Computed values

| crystal | functional | remark | valence offset (film less substrate) [eV] | conduction offset (film less substrate) [eV] |
|---|---|---|---|---|
| F-43m GaP(110) on top of I4/mmm RbAgO(110) | r²SCAN+rVV10 with HSE06 band edges | - | -0.0206 | -0.689 |
| R3m InSe(0001) on top of C2/c SrSiO₃(11-1) | r²SCAN+rVV10 with HSE06 band edges | - | 2.59 | -2.74 |
| P2₁2₁2₁ BaGeO₃(001) on top of R-3c Al₂O₃(0001) | r²SCAN+rVV10 with HSE06 band edges | - | -0.0870 | -2.78 |
| P-4m2 AlGaAs2(100) [zincblende (110)] on P63/mmc SrCuAs(10-10) | r²SCAN+rVV10 with HSE06 band edges | - | -1.13 | 0.0923 |
| Fm-3m PrN(100) on I-42d CuBS2(101) | r²SCAN+rVV10 with HSE06 band edges | 4f levels left out | 1.04 | -1.27 |
| Pbam Bi₂Al₄O₉(010) on top of P2₁/m TiS₃(10-1), lattice match 2 | r²SCAN+rVV10 with HSE06 band edges | - | -0.928 | 1.85 |
| P6₃mc BeO(10-10) on top of Fm-3m KCl(100) | r²SCAN+rVV10 with HSE06 band edges | - | -0.141 | 2.86 |
| Pm-3m ScF₃(110) on top of C2/c Nb₂O₅(001) | r²SCAN+rVV10 with HSE06 band edges | - | -2.12 | 2.56 |
| R-3m Bi₂Te₂S(0001) on top of P4₂/nmc HfO₂(101) | r²SCAN+rVV10 with HSE06 band edges | - | 2.87 | -3.20 |
| Cmcm BaZnOS(010) on top of P6₃/mmc Na₃P(10-11) | r²SCAN+rVV10 with HSE06 band edges | - | -2.53 | -0.314 |
| Cmc2₁ Sr₂Nb₂O₇(010) on top of Pm-3m SrTiO₃(110) | r²SCAN+rVV10 with HSE06 band edges | - | -0.725 | -0.00863 |
| R3m KBrO3(11-20) on P4/nmm Ba2OTe(001) | r²SCAN+rVV10 with HSE06 band edges | - | -3.08 | -0.713 |
| P4/mbm RbAlF4(100) on I-42d CuGaS2(101) | r²SCAN+rVV10 with HSE06 band edges | - | -4.90 | 2.58 |
| I4/mmm Li₂CN₂(101) on top of P-1 Mg₂V₂O₇(001) | r²SCAN+rVV10 with HSE06 band edges | - | 2.24 | 2.94 |
| F-43m InP(110) on top of I-42d CdSnP₂(110) | r²SCAN+rVV10 with HSE06 band edges | - | -0.0377 | 0.145 |
| Fm-3m CaTe(100) on top of Fm-3m BaS(100) | r²SCAN+rVV10 with HSE06 band edges | - | 1.61 | 0.566 |